formula & space group & system & functional & strain energy E_s [meV per atom] & mean in-plane normal stress in the tension-positive convention [GPa] \\
\hline
TaNO & I41md & -4.5% biaxial strain in the (001) plane & GGA-PBEsol & 54.55 & -13.51 \\